Si substituting for Ga in Ga2AlAs3 (space group Imm2) (1 in 10) was studied in PBEsol, where its substitution energy equals 1.39 eV.
Within rSCAN, a two-dimensional structure of ordered SnS0.5Se1.5 (space group C2/m) (1 ML) is found to have a calculated smallest direct gap of 1.135 eV.
A two-dimensional structure of SnZnTe2 (space group R3m) (1 ML) was studied in LDA (remark: doubtful), where its electron affinity equals 4.85 eV.
Within PBE, a (0 0 1) slab of alpha-PbO2-type tin(IV) oxide (space group Pbcn) (d_slab = 10.5 Å) is found to have an ionization potential of 7.11 eV. Experimentally, SnO2 (P42/mnm) has an ionisation energy of 7.9 eV (valence band maximum relative to vacuum).
KAgSiO3 (space group C2/c) was studied in PBE+D3(BJ) (remark: doubtful: it includes the strain energy of another functional's geometry), where its energy of formation equals -1.83 eV per atom.
A (0 1 0) slab of ordered Ta0.5Nb0.5Al3 (space group C2/m) (d_slab = 9.6 Å) was studied in PBEsol, where its work function equals 4.43 eV.
Within r2SCAN, the Ga_Al defect in B20 PtAl (space group P213) (12.5% Ga doping) is found to have a density of states within about 0.4 eV of the Fermi level of 0.163 states/eV per atom.
Within PBE, Cd3FeO4 (space group Fmmm) (remark: not the ground state) is found to have a volume of 15.1 Å³ per atom.